According to r2SCAN, interstitial B at the (211) twin boundary in C11b WSi2 (most stable interstitial site, one solute atom per 0.85 nm²) (remark: not checked against measurements) has an E_seg relative to a bulk WSi2 interstitial site (negative = bound) of -2.11 eV.